First-principles data

Formula & Symmetry & Case & Functional & Remark & Result \\
\hline
gaseous GeMe2(vinyl) & - & name: dimethyl(vinyl)germanium & binary-encounter-Bethe (BEB) theory on G0W0 levels//ωB97X-D3(BJ) & this method missed its lab check & maximum total electron ionization cross section σ_max 15.9 Å² \\
alpha-aluminium oxide & R-3c & Ga substituting for Al complexed with La substituting for Al, charge +2, spin 1, about C1 symmetry, nucleus: La with 10 O at 2.14 to 3.01 Å, part of the defect, 4.19 Å from the atom with the most spin & DD-PBE0 on HSE06 geometries & - & ∫(ρ↑ − ρ↓) dV over the atom's Voronoi cell 0.037 electrons \\
bare Rh(111) & - & band of the antisymmetric C-H stretch of CH3 bonded to Si (6 modes per cell) at the reacting site after the step SiMe3(NMe2) → SiMe3* + NMe2*, 1.0 nm² cell & r²SCAN+rVV10 & such values missed their lab check in r2SCAN+rVV10; the product may have lower forms & harmonic vibrational frequency of the band's lowest mode 3032 cm⁻¹; harmonic wavenumber of the highest mode in the band 3078 cm⁻¹ \\
ordered Hf0.5Zr0.5O2 & Pc & Sc substituting for Hf complexed with an O monovacancy, O position, neighbour shell 2 Hf + 2 Zr averaging 2.19 Å, spin moment 0 μB at q = -1, 1 μB at q = -2 & HISS & the pair isn't bound at some charges & offset ΔQ of the potential energy curve minima for charge states -1 and -2 2.04 amu^½ Å; largest atomic displacement between the -1 and -2 charge states 0.12 Å \\